Task: estimate the r2SCAN+SOC result for trigonal intermetallic PdPt3Cu2 (P-3m1).
Answer: magnetic anisotropy energy density -0.94 MJ/m³ and magnetic anisotropy ΔE -0.50 meV per magnetic atom

Q: What does r2SCAN+SOC give for tetragonal intermetallic Mg2VPd9 (P4/mmm)?
A: The magnetic anisotropy energy density is -0.046 MJ/m³ and the magnetic anisotropy ΔE is -0.052 meV per magnetic atom.

Q: What does r2SCAN+SOC give for rhombohedral silver bismuth manganese selenide Ag3Bi3MnSe8 (R-3m)?
A: The magnetic anisotropy energy density is -0.028 MJ/m³ and the magnetic anisotropy ΔE is -0.064 meV per magnetic atom.

Q: What does r2SCAN+SOC give for tetragonal intermetallic VNi4Pt4 (I4/mmm)?
A: The magnetic anisotropy energy density is -0.86 MJ/m³ and the magnetic anisotropy ΔE is -0.13 meV per magnetic atom.

Task: estimate the r2SCAN+SOC result for CrCoP2 (Pmc21).
Answer: magnetic anisotropy energy density 0.037 MJ/m³ and magnetic anisotropy ΔE 0.011 meV per magnetic atom

Q: What does r2SCAN+SOC give for tetragonal intermetallic Ni5Ir3 (P4/mmm)?
A: The magnetic anisotropy energy density is -0.16 MJ/m³ and the magnetic anisotropy ΔE is -0.020 meV per magnetic atom.

Task: estimate the r2SCAN+SOC result for cubic intermetallic MnRuIrSn (F-43m).
Answer: magnetic anisotropy energy density 0.60 MJ/m³ and magnetic anisotropy ΔE 0.23 meV per magnetic atom

Q: What does r2SCAN+SOC give for tetragonal intermetallic VPd2Pt9 (P4/mmm)?
A: The magnetic anisotropy energy density is 1.52 MJ/m³ and the magnetic anisotropy ΔE is 1.7 meV per magnetic atom.

Task: estimate the r2SCAN+SOC result for O3-NaTiS2 (R-3m).
Answer: magnetic anisotropy energy density -0.027 MJ/m³ and magnetic anisotropy ΔE -0.012 meV per magnetic atom

Task: estimate the r2SCAN+SOC result for orthorhombic intermetallic WCrRuPt (Pmmm).
Answer: magnetic anisotropy energy density 0.29 MJ/m³ and magnetic anisotropy ΔE 0.10 meV per magnetic atom

Task: estimate the r2SCAN+SOC result for tetragonal GdBiCu2O2S2 (P4mm).
Answer: magnetic anisotropy energy density -0.046 MJ/m³ and magnetic anisotropy ΔE -0.036 meV per magnetic atom

Task: estimate the r2SCAN+SOC result for Sc4CoNi2Zn (R-3m).
Answer: magnetic anisotropy energy density 0.027 MJ/m³ and magnetic anisotropy ΔE 0.022 meV per magnetic atom

Task: estimate the r2SCAN+SOC result for tetragonal intermetallic Co4PdPt5 (P4/mmm).
Answer: magnetic anisotropy energy density 5.11 MJ/m³, magnetic anisotropy ΔE 1.1 meV per magnetic atom, anisotropy field 14 T, κ (magnetic hardness) 2.86 and theoretical limit of the magnetic energy product (BH)_max 157 kJ/m³

Q: What does r2SCAN+SOC give for BaTiIrO6 (P312)?
A: The magnetic anisotropy energy density is 4.63 MJ/m³ and the magnetic anisotropy ΔE is 3.9 meV per magnetic atom.

Task: estimate the r2SCAN+SOC result for rhombohedral cobalt zirconium sulfide CoZr3S6 (R-3).
Answer: magnetic anisotropy energy density 0.14 MJ/m³ and magnetic anisotropy ΔE 0.17 meV per magnetic atom

Task: estimate the r2SCAN+SOC result for NiPt3 (Pmmn).
Answer: magnetic anisotropy energy density 5.21 MJ/m³, magnetic anisotropy ΔE 1.9 meV per magnetic atom, anisotropy field 35 T, κ (magnetic hardness) 6.80 and theoretical limit of the magnetic energy product (BH)_max 28 kJ/m³

Q: What does r2SCAN+SOC give for monoclinic CaFeO2Cl (C2/m)?
A: The magnetic anisotropy energy density is 0.15 MJ/m³ and the magnetic anisotropy ΔE is 0.078 meV per magnetic atom.

Q: What does r2SCAN+SOC give for orthorhombic intermetallic TaFe5Pt6 (Cmmm)?
A: The magnetic anisotropy energy density is 0.20 MJ/m³, the magnetic anisotropy ΔE is 0.042 meV per magnetic atom, the anisotropy field is 0.45 T, the κ (magnetic hardness) is 0.45 and the theoretical limit of the magnetic energy product (BH)_max is 236 kJ/m³.

Task: estimate the r2SCAN+SOC result for tetragonal intermetallic Fe4PdAl5 (P4/mmm).
Answer: magnetic anisotropy energy density 0.42 MJ/m³ and magnetic anisotropy ΔE 0.082 meV per magnetic atom

Task: estimate the r2SCAN+SOC result for tetragonal intermetallic ScCo2Al (P4/mmm).
Answer: magnetic anisotropy energy density -0.59 MJ/m³ and magnetic anisotropy ΔE -0.098 meV per magnetic atom

Task: estimate the r2SCAN+SOC result for YMn6Co6 (Immm).
Answer: magnetic anisotropy energy density 0.18 MJ/m³, magnetic anisotropy ΔE 0.016 meV per magnetic atom, anisotropy field 0.47 T and κ (magnetic hardness) 0.50

Q: What does r2SCAN+SOC give for CoNi4Cu (P4/mmm)?
A: The magnetic anisotropy energy density is 0.23 MJ/m³, the magnetic anisotropy ΔE is 0.018 meV per magnetic atom, the anisotropy field is 0.67 T, the κ (magnetic hardness) is 0.63 and the theoretical limit of the magnetic energy product (BH)_max is 140 kJ/m³.

Q: What does r2SCAN+SOC give for cubic intermetallic MgTiCoPt (F-43m)?
A: The magnetic anisotropy energy density is -1.32 MJ/m³ and the magnetic anisotropy ΔE is -0.48 meV per magnetic atom.

Task: estimate the r2SCAN+SOC result for trigonal vanadium molybdenum gallium carbide VMo3Ga2C2 (P3m1).
Answer: magnetic anisotropy energy density 0.066 MJ/m³ and magnetic anisotropy ΔE 0.043 meV per magnetic atom